Within MACE-MPA-0 (machine-learned potential), cubic MnNi3Te4 (P-43m, No. 215) (remark: not the ground state) is found to have a formation energy of -0.19 eV/atom.

Within DFT-HSE06, hexagonal La6In2Al (P-62m, No. 189) (remark: doubtful: it includes the strain energy of another functional's geometry) is found to have a formation energy of -0.40 eV/atom.

Within DFT (LDA), trigonal Ca2MgO3 (P-3m1, No. 164) (remark: doubtful: it includes the strain energy of another functional's geometry) is found to have a formation energy of -3.30 eV/atom.

Na2TlPO4 (I-42m) was studied in MS0, where its formation energy equals -2.08 eV/atom.

Within PET-OMat-S (machine-learned potential), Co7Ge3Si (P3m1) is found to have a formation energy of -0.17 eV/atom.

rhombohedral Pd2CuIn4 (R-3m, No. 166) was studied in SevenNet-l3i5 (machine-learned potential), where its formation energy equals -0.28 eV/atom.

tetragonal Sc4FeRh3 (I4/mmm, No. 139) was studied in DFT-PBEsol, where its formation energy equals -0.77 eV/atom.

Within r2SCAN+SOC, tetragonal ordered ScTa0.5Nb0.5Ge (P-4m2, No. 115) (remark: doubtful: it includes the strain energy of another functional's geometry) is found to have a formation energy of -0.70 eV/atom.

Within DFT-HSE06, Co2Pd2Ni5 (C2/m) (remark: doubtful: it relaxed to a cell whose proportions differ from the given one's by over 8%) is found to have a formation energy of -0.21 eV/atom.

hexagonal Sc3Pd2In3 (P-62m, No. 189) was studied in OFR2 (remark: doubtful: it includes the strain energy of another functional's geometry), where its formation energy equals -0.73 eV/atom.

tetragonal Ta4WC5 (I4/mmm, No. 139) was studied in MACE-MPA-0 (machine-learned potential), where its formation energy equals -0.48 eV/atom.

Within DFT-r2SCAN, monoclinic K5AuCl4 (C2/m, No. 12) is found to have a formation energy of -1.83 eV/atom.

Within SevenNet-0 (machine-learned potential), orthorhombic lead(II) zirconate (PbZrO3) (Pbam, No. 55) is found to have a formation energy of -2.47 eV/atom.

orthorhombic PbSn2Te3 (Immm, No. 71) was studied in DFT-PBEsol, where its formation energy equals -0.32 eV/atom.

Within MACE-MPA-0 (machine-learned potential), tetragonal RhPt4 (I4/m, No. 87) is found to have a formation energy of -0.01 eV/atom.

Within DFT-HSE06, tetragonal ordered CaRu2BSn1.5Si0.5 (I4mm, No. 107) is found to have a formation energy of -0.49 eV/atom.

hexagonal Cd3Y3PtCu2 (P-62m, No. 189) was studied in PET-OMat-S (machine-learned potential), where its formation energy equals -0.47 eV/atom.

Hf2WSi2 (P4/mbm) was studied in PET-OMat-S (machine-learned potential), where its formation energy equals -0.71 eV/atom.

Within DFT-PBEsol, InAlBSb3 (Cm) is found to have a formation energy of 0.23 eV/atom.

Within OFR2, V2AuS4 (Imm2) (remark: doubtful: it includes the strain energy of another functional's geometry) is found to have a formation energy of -0.88 eV/atom.

Within DFT-HSE06, SrAu3Sn2 (C2/m) (remark: doubtful: it includes the strain energy of another functional's geometry) is found to have a formation energy of -0.45 eV/atom.

Within DFT-r2SCAN, orthorhombic Au2CuSn3 (Cmcm, No. 63) is found to have a formation energy of -0.07 eV/atom.

rhombohedral Sn3P4 (R-3m, No. 166) was studied in DFT-r2SCAN, where its formation energy equals 0.04 eV/atom.

Within DFT-PBEsol, trigonal Hg2ZnTe3 (P3m1, No. 156) is found to have a formation energy of -0.21 eV/atom.

Nb8SeS3 (I4mm) was studied in rVV10, where its formation energy equals -0.65 eV/atom.

monoclinic TiSi4C5 (Cm, No. 8) was studied in DFT (LDA) (remark: doubtful: it includes the strain energy of another functional's geometry), where its formation energy equals -0.15 eV/atom.

Within DFT-HSE06, monoclinic LaZrTe3 (C2/m, No. 12) (remark: doubtful: it includes the strain energy of another functional's geometry) is found to have a formation energy of -1.40 eV/atom.

BaSrAg2Au2Sn2Se8 (P2) was studied in DFT-HSE06, where its formation energy equals -0.81 eV/atom.

Within DFT-r2SCAN, trigonal CaPb2Te3 (P-3m1, No. 164) is found to have a formation energy of -0.97 eV/atom.

orthorhombic Hf3Ru4Al (Pmmm, No. 47) was studied in OFR2, where its formation energy equals -0.79 eV/atom.

BeZnGe2As4 (I-4) was studied in DFT-PBEsol, where its formation energy equals -0.13 eV/atom.

trigonal PtSbSe (P3m1, No. 156) was studied in DFT-PBEsol, where its formation energy equals -0.37 eV/atom.